{"compound": "triclinic CuHg2GaSe2S2", "space_group": "#1", "method": "vdW-DF-cx", "ΔH_mix relative to CuHg2GaSe4 (I-4) and CuHg2GaS4 (I-4) [meV per atom]": 0.517}